First-principles data

Crystal & System & Functional & Remark & Isotropic ²⁷Al hyperfine coupling a [MHz] & Axial ²⁷Al hyperfine coupling b (A∥ = a + 2b) [MHz] \\
\hline
aluminum nitride & Mg–Mg complex (Mg_{Al}–Mg_{Al}), charge 0, spin 1, about Cs symmetry, nucleus: Al with 4 N at 1.86 to 1.90 Å, 1.87 Å from the atom with the most spin, mean of 2 alike & PBEsol on HSE06 geometries & the isotropic part lacks core polarization & -9.79 & 0.29 \\